Simulation summary

HSE06 hybrid DFT predicts that a substitutional boron impurity at the gallium site complexed with a vacant gallium site in gallium(III) arsenide (charge -2, spin 1/2, about Cs symmetry, nucleus: As with 3 Ga at 2.42 to 2.45 Å, 3.78 Å from the atom with the most spin, mean of 2 alike) (remark: the isotropic part lacks core polarization; in a test radical the isotropic part was over 25% off the all-electron value) has an isotropic ⁷⁵As hyperfine coupling a of 119 MHz and an axial ⁷⁵As hyperfine coupling b (A∥ = a + 2b) of 11.5 MHz.